| compound | system | theory | remark | result |
|---|---|---|---|---|
| Cu2O(100) with 5.6 bridging OH per nm² (a model of copper's native oxide) | reaction Hf(OiPr)4 → Hf(OiPr)3* + OiPr* (with further changes of bonds; Hf(OiPr)4 = tetraisopropoxohafnium), 1.43 nm² cell | HSE06-D3(BJ)//r2SCAN+rVV10 | r2SCAN+rVV10 missed its lab check on barriers; a lower path may exist; crowded by its periodic images; includes a rearrangement of the surface | surface reaction barrier starting from the adsorbed state 0.77 eV |
| Ag(111) with a terrace F coverage of 3.5 nm⁻² | etch step *AgF + *F → AgF2(g) (the Ag is an adatom, and takes F from the terrace), 1.15 nm² cell | r2SCAN+rVV10 | not checked against measurements; a lower path may exist | kinetic barrier 0.11 eV; transition-state energy relative to the adsorbed products 0.21 eV |
| (0001) face of beta-Si3N4 bearing 6.0 fluorine atoms and 6.0 NH per square nanometer | etch step (*N)SiF3 + CHF3(g) → *N(CHF2) + SiF4(g) (CHF3 breaking the last Si-N back bond; once the site has reacted with 2 HF), 1.50 nm² cell | ωB97M-V//r2SCAN+rVV10 | r2SCAN+rVV10 missed its lab check on barriers; a lower path may exist | E(TS) − E(adsorbed state) 3.55 eV; relative energy of the transition state, with the separated reactants as zero 3.18 eV; transition-state energy relative to the adsorbed products 3.88 eV; overall barrier including desorption (largest rise from any state to a later one) 3.55 eV |
| clean Si0.5Ge0.5(001)-2×1, strained to the lattice of Si (−2.0%) | reaction SiH4(g) → SiH3* + H* (dissociative adsorption) at the two atoms of one dimer (bare Si and bare Si), 2.36 nm² cell | HSE06-D3(BJ)//r2SCAN+rVV10 | r2SCAN+rVV10 missed its lab check on barriers; one random arrangement of the alloy | barrier height referenced to the adsorbed state 0.50 eV; ΔE‡ measured from the infinitely separated reactants -0.14 eV; activation energy of the reverse reaction 2.09 eV; Ea,overall (largest energy increase from any state to a later one) 0.50 eV |
| alpha-AlF3 (01-12) slab with one surplus AlF3 formula unit on the surface | ligand transfer F* + AlCl2(CH3) → Cl* + AlFCl(CH3), which hands Cl to the added Al atom (originally bonded to 5 F), 1.92 nm² cell | ωB97M-V//r2SCAN+rVV10 | r2SCAN+rVV10 missed its lab check on barriers; a higher saddle may lie on the way; a lower path may exist; the barrier may be largely the molecule's release from another site | E(TS) − E(adsorbed state) 2.91 eV; relative energy of the transition state, with the separated reactants as zero 0.18 eV; transition-state energy relative to the adsorbed products 1.74 eV; overall barrier including desorption (largest rise from any state to a later one) 3.00 eV |
| amorphous SiO2 with an OH coverage of 4.1 nm⁻² | etch step (*O)2SiF(OH) + HF(g) → (*O)SiF2(OH) + *OH (HF breaking the Si-O back bond), at a site where one Si atom starts bonded to F at 1.59, O at 1.59, O at 1.61, O at 1.63 Å, 1.45 nm² cell | RPBE//r2SCAN+rVV10 | r2SCAN+rVV10 missed its lab check on barriers; a higher saddle may lie on the way; one patch of a glass that a learned potential made; one site of one small amorphous model; the reference surface relaxed to a lower form; the surface is metastable, as it has a lower form | E(TS) − E(adsorbed state) 1.18 eV; relative energy of the transition state, with the separated reactants as zero 0.89 eV; activation energy of the reverse reaction 0.87 eV |
| pristine W(110) | reaction SiH2(NEt2)2 → SiH(NEt2)2* + H* (SiH2(NEt2)2 = bis(diethylamino)silane), 1.13 nm² cell | optB88-vdW//r2SCAN+rVV10 | r2SCAN+rVV10 missed its lab check on barriers; crowded by its periodic images | surface reaction barrier starting from the adsorbed state 0.11 eV |
| Al2O3(0001) (α phase, bare surface) | ligand transfer O* + BBr3 → O-BBr2* + Br*, which hands Br to a top Al atom (originally bonded to 3 O), 1.37 nm² cell | ωB97M-V//r2SCAN+rVV10 | not checked against measurements | E(TS) − E(adsorbed state) 0.09 eV; relative energy of the transition state, with the separated reactants as zero -0.72 eV; activation energy of the reverse reaction 2.61 eV; Ea,overall (largest rise from any state to a later one) 0.09 eV |
| H/Si(001)-(2×1), H-covered everywhere but the reaction site | reaction SiH3Cl(g) → SiH3* + Cl* (dissociative adsorption) at neighbouring atoms of two dimers in one row (bare Si and bare Si), 2.36 nm² cell | rev-vdW-DF2//r2SCAN+rVV10 | r2SCAN+rVV10 missed its lab check on barriers | barrier height referenced to the adsorbed state 0.05 eV; ΔE‡ measured from the infinitely separated reactants -0.28 eV; activation energy of the reverse reaction 2.28 eV; Ea,overall (largest energy increase from any state to a later one) 0.05 eV |
| pristine Mo(110) | reaction CF3C2H4SH → C3H4F3S* + H* (by C-H scission), 1.12 nm² cell | RPBE//r2SCAN+rVV10 | r2SCAN+rVV10 missed its lab check on barriers | surface reaction barrier starting from the adsorbed state 1.11 eV; transition-state level, with the zero of energy at the separated reactants 0.37 eV |
| H-terminated AlN(0001) | reaction NH3(g) + H* → NH2* + H2(g) (exchange with a surface group; the molecule's H atom bonds to the surface group's H atom, and the rest of the molecule stays on the surface) at a surface Al atom, H on three top atoms in four, 1.00 nm² cell | RPBE//r2SCAN+rVV10 | not checked against measurements | barrier height referenced to the adsorbed state 1.39 eV; ΔE‡ measured from the infinitely separated reactants -0.59 eV; energy barrier of the reverse surface reaction, from adsorbed products 0.63 eV |
| clean Si(001)-2×1 with a single C atom at the nearest non-bonded equivalent surface site | reaction SiH2Cl2(g) → SiHCl2* + H* (dissociative adsorption) at the two atoms of one dimer (bare Si and bare Si), 2.36 nm² cell | rev-vdW-DF2//r2SCAN+rVV10 | r2SCAN+rVV10 missed its lab check on barriers | barrier height referenced to the adsorbed state 0.29 eV; ΔE‡ measured from the infinitely separated reactants -0.18 eV; activation energy of the reverse reaction 2.10 eV; Ea,overall (largest energy increase from any state to a later one) 0.29 eV |
| clean bixbyite In2O3(111) surface | etch step CH3Cl(g) → CH3 (on 1 O) + Cl (on 2 In) (CH3Cl breaking its C-Cl bond), 1.78 nm² cell | rev-vdW-DF2//r2SCAN+rVV10 | not checked against measurements | E_act (adsorbed reactants → TS) 1.51 eV; transition-state energy minus the sum of the isolated reactant energies 0.80 eV; reverse barrier height 2.55 eV |
| clean TiN(100) surface | reaction [C2H6N]* + Mo(PhEt)2 → [C2H6N]Mo(PhEt)* + PhEt (Mo(PhEt)2 = bis(ethylbenzene)molybdenum) at a full inhibitor layer of bis(dimethylamino)dimethylsilane (bound by SiMe2(NMe2)2 → SiC4H12N* + C2H6N*; 1.1 per nm²), 1.78 nm² cell | optB88-vdW//r2SCAN+rVV10 | not checked against measurements; from a constrained structure, not a true saddle; the true top may be higher | surface reaction barrier starting from the adsorbed state 2.21 eV |
| pristine Ru(0001) | reaction HCOOH → O2CH* + H* (by O-H scission), 1.01 nm² cell | r2SCAN+rVV10 | this method missed its lab check on barriers | surface reaction barrier starting from the adsorbed state 0.33 eV; transition-state level, with the zero of energy at the separated reactants -0.67 eV |
| amorphous Ta2O5 with 4.7 OH per nm² | reaction O-H* + MoCl5 → O-MoCl4* + HCl at a full inhibitor layer of aniline (bound by aniline + OH* → C6H6N* + H2O; 3.9 per nm²), less one molecule per cell,, 1.27 nm² cell | r2SCAN+rVV10 | not checked against measurements; one patch of a glass that a learned potential made; the adsorbed precursor is ionized, so this holds only at about one per cell; the slab has a lower form | surface reaction barrier starting from the adsorbed state 0.75 eV |
| amorphous HfO2 with 6.7 OH per nm² | reaction C3H9Si* + H2O → C3H10OSi + H* at a full inhibitor layer of (diethylamino)trimethylsilane (bound by SiMe3(NEt2) + H* → SiC3H9* + C4H11N; 2.5 per nm²), 1.19 nm² cell | HSE06-D3(BJ)//r2SCAN+rVV10 | r2SCAN+rVV10 missed its lab check on layers' densities and losses; one patch of a glass that a learned potential made | surface reaction barrier starting from the adsorbed state 2.02 eV; transition-state level, with the zero of energy at the separated reactants 1.24 eV; final-state energy with products adsorbed, relative to reactants at infinite separation -0.33 eV; reaction energy from the separated reactants to the separated products 0.56 eV; by-product desorption energy 0.89 eV |
| H/Ge(001)-(2×1), H-covered everywhere but the reaction site | reaction GeH3* → GeH* + H2(g) (elimination from an adsorbed fragment; the group's H leaves with one of its own H atoms) at the two atoms of one dimer (Ge-GeH3 and Ge-H), 2.56 nm² cell | HSE06-D3(BJ)//r2SCAN+rVV10 | not checked against measurements; a higher saddle may lie on the way; the surface rearranged as it relaxed | ΔE‡ 1.78 eV; energy barrier of the reverse surface reaction, from adsorbed products 0.49 eV |
| otherwise H-covered GaN(0001)-2×2 with N adatoms | reaction CH3* + H* → CH4(g) (recombinative desorption) at an adatom and the nearest rest atom (N-CH3 and Ga-H), 1.05 nm² cell | HSE06-D3(BJ)//r2SCAN+rVV10 | r2SCAN+rVV10 missed its lab check on barriers; a spin crossing wasn't calculated; its electronic state is in doubt | ΔE‡ 4.06 eV; energy barrier of the reverse surface reaction, from adsorbed products 2.40 eV |
| clean NiAl(110) surface | reaction MoO2Cl2 → MoOCl2* + O*, 0.92 nm² cell | RPBE//r2SCAN+rVV10 | r2SCAN+rVV10 missed its lab check on barriers; a structure isn't fully relaxed; other bonds change too | surface reaction barrier starting from the adsorbed state 0.66 eV |
| pristine Au(111) surface | reaction MoO2Cl2 → MoO2Cl* + Cl* (dissociative adsorption), 1.16 nm² cell | RPBE//r2SCAN+rVV10 | r2SCAN+rVV10 missed its lab check on barriers; a higher saddle may lie on the way; the saddle covers only a later part of the step | barrier height referenced to the adsorbed state 0.85 eV; ΔE‡ measured from the infinitely separated reactants 1.29 eV; activation energy of the reverse reaction 0.07 eV; Ea,overall (largest energy increase from any state to a later one) 1.29 eV |
| hydroxylated m-ZrO2(-111), bridging OH coverage 4.5 nm⁻² | reaction O-H* + HfCp(NMe2)3 → O-Hf(C5H5)(NMe2)2* + HNMe2 (HfCp(NMe2)3 = (cyclopentadienyl)tris(dimethylamido)hafnium), 1.33 nm² cell | HSE06-D3(BJ)//r2SCAN+rVV10 | r2SCAN+rVV10 missed its lab check on barriers; a lower, reacted state exists; includes a rearrangement of the surface | surface reaction barrier starting from the adsorbed state 0.09 eV |
| Pt(111) with a terrace Cl coverage of 0.9 nm⁻² | etch step *PtCl + *Cl → PtCl2(g) (the Pt is an adatom, and takes Cl from the terrace), 1.07 nm² cell | RPBE//r2SCAN+rVV10 | not checked against measurements; its electronic state is in doubt; the saddle may be that of another motion | kinetic barrier 0.05 eV; transition-state energy relative to the adsorbed products 0.05 eV |
| OSG (SiCOH) with two methyl groups per three Si atoms (modeled as Si27C18O45H54) | reaction Si-O + NH3 → Si-NH2 + H-O of one molecule with one Si-O bond, at the bond with the lowest transition state found | r2SCAN+rVV10 | barely checked against measurements; the glass is a bond-switching model; probably about 0.2 eV too low, to judge by coupled cluster on molecules | transition-state energy above the molecule's lowest state beside the bond 1.34 eV |